At the PW91 level, VWCO [#160] shows a D(E) averaged from about 0.2 eV below to about 0.2 eV above E_F of 0.492 states/eV per atom and a mean Fermi velocity ⟨v_F⟩ of 4.036 10⁵ m/s.